First-principles data

rev-vdW-DF2 on r²SCAN+rVV10 geometries gives the reaction Si-O + H2S → Si-SH + H-O of one molecule with one Si-O bond in organosilica glass (SiCOH) with equimolar CH3 and Si (model composition Si22C22O33H66) (representative scissile bond of 1.62 Å, attacked Si center bearing 3 O and 1 C, departing O 2-fold coordinated by Si with a bond angle of 148°) (remark: the same calculation in r2SCAN+rVV10 missed its lab check on reaction energies; the glass is a bond-switching model) a reaction energy relative to the gas-phase molecule and the pristine glass (negative = exothermic) of 0.81 eV. HSE06 gives the copper-carbon pair (Cu_i–C_O) in alpha-quartz silicon dioxide (N↑ − N↓ equivalent to 1 μB at q = -2 and 0 μB at q = -3, higher-lying local minimum at q = -3) (remark: one charge is never the lowest (negative U); an unsure charge correction; such barriers missed their lab check, and real ones can be far lower) a classical electron-capture energy barrier from the crossing of the configuration-coordinate curves, initial charge -2 of 0.17 eV and a Marcus barrier height for electron trapping at the defect with charge -2 of 0.14 eV. r²SCAN predicts that Sb dissolved in ScAl (Pm-3m) (Δμi ≤ 0 and vacancy E_f ≥ 0 as the only bounds on the rich limits, no limits from other compounds) (remark: this method missed its lab check; this route is in doubt) has an equilibrium activation energy for diffusion by the Al vacancy mechanism, relative to its most stable site (Sc-rich limit) of 2.74 eV and a Q (V_Al mechanism, equilibrium, Al-rich, from the most stable site) of 3.72 eV. binary-encounter-Bethe (BEB) theory on G0W0 levels//ωB97X-D3(BJ) gives gaseous Ga(NEt2) (name: (diethylamido)gallium) (remark: this method missed its lab check) a maximum total EI cross section of 17.9 Å². TASK gives an As vacancy near the interface of pseudomorphic Al0.25Ga0.75As on GaAs(001) (6.4 Å into the GaAs from interface 1, at a site bonded to 4 Ga) (remark: one site in one model; the defect moves or rebonds away from this site; not converged with the cell's size; the same calculation in HSE06 missed its lab check) an energy of the -1/-3 transition level relative to the valence-band edge of GaAs of 0.79 eV. HSE06 gives monoclinic (P21/c) HfO2 with La on 9.38% of the cation sites and V on 9.38% of the cation sites (stress-free, one quasi-random Hf26La3V3O64 cell) (remark: not checked against measurements) a min(apc, bpc, cpc) of 5.154 Å, a bpc (apc ≤ bpc ≤ cpc) of 5.173 Å and a maximum pseudocubic lattice parameter of 5.403 Å. r²SCAN ΔSCF predicts that a Zn atom (neighbours O at 1.89, 1.96 and 2.05 Å; H at 1.61 Å; nearest metal In at 2.93 Å; 1.61 Å from the defect) at interstitial H (charge -1; as H on metal; nearest metals Zn at 1.6 Å, In at 1.9 Å, In at 3.0 Å, In at 3.4 Å and In at 3.5 Å) in In-Ga-Zn oxide (amorphous, 3:1:1 metal atomic ratio) (remark: not checked against measurements; a learned potential made the glass; usually not the lowest form at this charge; without the cell's charged background, about 0.2 eV higher per unit of positive charge) has a Zn 2p core-level shift (CLS) from the mean Zn binding energy in the pristine film of 0.07 eV. r²SCAN predicts that F migration by the interstitial mechanism in W2C (P-31m) (at the highest saddle for diffusion within the (001) plane, F next to 6 W and 3 C) has a q_Bader(F) of -0.85 e and a volume of the F atom's Bader basin of 7.9 Å³. rev-vdW-DF2 gives Al(CH3)2Cl_ad → Al(CH3)Cl_ad + CH3_ad on Ta-precovered Al3Ta(110) (Al-term., 17.9 Ta_ad/nm²) (surface cell area 1.4 nm²) (remark: this method missed its lab check on clean surfaces' barriers; no saddle, as the path falls straight to the products; further bonds break past the saddle) an apparent barrier along the proposed path, referenced to the gas-phase reactant of -3.51 eV. HSE06 gives an O vacancy with added S near the interface of amorphous SiO2 on amorphous InGaZnO4 (6.4 Å into the amorphous InGaZnO4 from interface 1) (remark: one site in one model; one charge is only metastable; the glass itself may hold the carrier; includes a wider rearrangement of the stack; an unsure charge correction; this method missed its lab check) a (+4/+3) charge transition level above the a-InGaZnO4 VBM of 3.27 eV. ωB97M-V/SMD//B3LYP-D4 gives the breaking of the Sn-O bond by aqueous F⁻ in tin silicate modeled as the cluster Sn(OH)3-OSi(OH)3 (microsolvated by 3 extra waters, 1 mol/L etchant, metal binds the entering ligand first) (remark: this method missed its lab check; includes the metal's uptake of water; the metal may hold too few waters; forms with a further bridge, which can be much lower, were left out) an electronic energy change on forming the reactant complex from the isolated reactants of -141.1 kJ mol⁻¹. r²SCAN gives manganese replacing scandium in cubic scandia (at the 8a Wyckoff position with 6 O nearest neighbours, average distance 2.12 Å) a manganese Bader net charge at a total defect charge of +1 of 2.01 e, a manganese Bader net charge at a total defect charge of 0 of 1.82 e and a manganese Bader net charge at a total defect charge of -1 of 1.52 e. r²SCAN on r²SCAN+rVV10 geometries predicts that a surface Ga atom (bonded to 5 O; 1.7 Å below the adsorbate-free surface's top heavy atom) beside reacted SiCl4 (split into Cl2Si (on O) and 2 × Cl (on Ga)) on bare (010) face of beta-Ga2O3 (0.73 nm⁻² coverage) (remark: the surface is metastable, as it has a lower form; other products may be lower) has a ground-state Bader charge of Ga of 1.95 e and an atoms-in-molecules (AIM) charge on Ga with the core vacancy present and its charge counted of 2.32 e. r²SCAN+rVV10 predicts that a Ta atom (in C6H19N3OTa; bonded to O and 3 N, and to 2 O of the surface) of the adsorbed product of the step O-Ta(NMe2)4* + H2O → O-Ta(NMe2)3(OH)* + HNMe2 (earlier: Ta(NMe2)5 binds at O-H and loses NMe2 as HNMe2) on hydroxylated m-HfO2(-111) slab with 2.3 singly coordinated and 2.3 bridge-bonded OH groups per nm² of surface (0.76 nm⁻² coverage) (remark: the product may have lower forms) has a d(Ta–O) of 1.98 Å, a length of the shortest tantalum–nitrogen bond of 2.00 Å, a d_max(Ta–N) of 2.18 Å, a shortest Ta(adsorbate)–O(surface) bond length of 2.01 Å, a longest Ta–O bond length to the surface of 2.16 Å and a height relative to the topmost heavy atom of the surface before adsorption of 0.7 Å. rev-vdW-DF2 predicts that solid Lu(C9H19N2)(C5Me5)2 (C9H19N2 has SMILES CCC(=NC(C)C)[N-]C(C)C) (molecular crystal, space group P21/c, 4 formula units per primitive cell, hypothetical packing copied from the Y analogue) (remark: this method missed its lab check on differences between like compounds; this functional's sublimation energies depend on the pseudopotentials) has a sublimation energy excluding zero-point and thermal contributions of 153.5 kJ mol⁻¹, an enthalpy of sublimation at 298 K, estimated as the static sublimation energy minus 2RT of 148.5 kJ mol⁻¹, a cohesive energy of the crystal relative to unrelaxed molecules of 158.4 kJ mol⁻¹ and a molecular relaxation energy (gas-phase minimum minus isolated molecule at its crystal geometry) of -4.9 kJ mol⁻¹. r²SCAN ΔSCF on HSE06 geometries gives a Si atom (bonded to 3 Si at 2.37 to 2.38 Å; 0.0 Å from the defect's centre; 1.2 Å into the Si from the interface) at a Si dangling bond (backed by three Si, a centre of the Pb family) (charge -1; 1.2 Å into the Si from the interface) in a stack of atomistic model 2 of SiO2 on the (111) surface of silicon (remark: atoms' shifts narrowly missed their lab check; one small model of the interface; the frozen core made Si's shifts 12% too large in test molecules) a Si 2p core-level shift relative to the same atom in the defect-free structure of -1.51 eV. r²SCAN predicts that an O atom (bonded to 2 In, 1 Ga and 1 Zn at 1.88 to 2.24 Å) in In-Ga-Zn oxide (amorphous, 3:2:1 metal atomic ratio) (pristine structure from quench run 3) (remark: such values missed their lab check; a learned potential made the glass) has a ¹⁷O C_Q of -2.62 MHz and an asymmetry ηQ of the quadrupole coupling tensor of 0.75. PBE0-D3(BJ)//ωB97X-D3(BJ) predicts that the gas-phase reaction e + Mn(SiH3)(CO)5 → CO⁺ + Mn(SiH3)(CO)4 + 2e (remark: not checked against measurements) has a thermochemical threshold at 0 K of 15.93 eV. harmonic transition-state theory on RPBE//rev-vdW-DF2 gives the reaction AlH3(N(CH3)3)* → AlH2(N(CH3)3)* + H* on Al/Ni-terminated NiAl(110) precovered with 3.7 (Cp) per nm² (surface cell area 1.64 nm²) (remark: the layer rearranges into a higher form than its reference, and a lower one may exist; may be too fast, as any rise to the separated fragments isn't counted; the reactant is unbound in this method, so this means little) a log10 of the forward rate constant in s⁻¹ at 200 °C of 12.3, a log10 of the forward rate constant in s⁻¹ at 300 °C of 12.5 and a log10 of the forward rate constant in s⁻¹ at 400 °C of 12.6. r²SCAN+rVV10 predicts that bare Mo(211) following sulfur adsorption, 2.1 × 10¹⁴ cm⁻² S added (0.97 nm² surface cell) (remark: r2SCAN+rVV10's magnetism here may be an artefact) has an avg. Bader partial charge prior to modification, surface Mo binding 1 added S of -0.05 e, an avg. Bader partial charge, surface Mo carrying 1 added S, after modification of 0.15 e, an average backbond length to Mo before the modification for surface Mo bound to 1 of the added S (intact backbonds only) of 2.679 Å and an average length of the unbroken Mo–Mo back bonds after surface modification, for surface Mo atoms with 1 added S attached of 2.689 Å. r²SCAN predicts that ruthenium monosilicide (Pm-3m) (constant hydrostatic P = 4 GPa, tension ∥ [111], other σij relaxed, σ and ε referenced to the state under P alone) (remark: past the first instability in r2SCAN) has a true stress at 10% elongation of 18.4 GPa, a true stress at 12.5% elongation of 20.7 GPa, a true stress at 15% elongation of 22.1 GPa, a true stress at 17.5% elongation of 22.9 GPa, a true stress at 20% elongation of 23.3 GPa and a true stress at 22.5% elongation of 23.5 GPa. rev-vdW-DF2 predicts that an isolated Sb atom on a single MoSe2 layer (remark: the same calculation in r2SCAN+rVV10 missed its lab check on barriers; a closer site of lower spin may have been missed) has a minimum activation energy for surface diffusion by hopping of 0.035 eV. HSE06 gives an Al vacancy near the interface of Al2O3 on Al0.25Ga0.75N(0001) (3.4 Å into the Al0.25Ga0.75N from interface 1, the Ga face, (0001), of Al0.25Ga0.75N against Al2O3, at a site bonded to 4 N) (remark: one site in one model; the defect moves or rebonds away from this site; this method missed its lab check) an isotropic hyperfine coupling constant A_iso of the 14N nucleus with the most spin density, charge state +4 of 38.6 MHz. r²SCAN ΔSCF on r²SCAN+rVV10 geometries gives a surface O atom (bonded to 4 La; 0.9 Å below the adsorbate-free surface's top heavy atom) beside reacted SiCl4 (split into Cl3Si (on La and O) and Cl (on La)) on bare hexagonal La2O3(0001) (coverage 0.83 per nm²) (remark: its lab check passed, but had no case like this; the substrate's O line converged slowly; other products may be lower) an initial-state O 1s chemical shift referenced to the substrate signal of -0.35 eV.